Calculated properties

We ran PBEsol on HSE06 geometries on a pair made of a native oxygen interstitial and a phosphorus-on-silicon substitution (O_i–P_Si) in quartz (silica) (space group P3_221) (charge 0, spin 1/2, about C2 symmetry, nucleus: O with 1 Si at 1.61 Å and 1 P at 1.65 Å, 2.14 Å from the atom with the most spin, mean of 2 alike) and found that its isotropic ¹⁷O hyperfine coupling a is -12.1 MHz, its axial ¹⁷O hyperfine coupling b (A∥ = a + 2b) is -26.7 MHz, its quadrupole coupling eQVzz/h of ¹⁷O is -6.06 MHz and its net spin on the atom (in its Voronoi cell) is 0.153 electrons.

When N on O's site next to N on O's site in monoclinic HfO2 (space group P21/c) (charge +2, spin 1, on the O site with 3 Hf at a mean 2.08 Å and the O site with 3 Hf at a mean 2.08 Å, about C1 symmetry, nucleus: O with 3 Hf at 2.06 to 2.11 Å, 2.66 Å from the atom with the most spin, mean of 2 alike) is calculated with r2SCAN on HSE06 geometries (remark: in a test radical the isotropic part was over 25% off the all-electron value), the isotropic ¹⁷O hyperfine coupling a is -5.07 MHz and the axial ¹⁷O hyperfine coupling b (A∥ = a + 2b) is -2.42 MHz.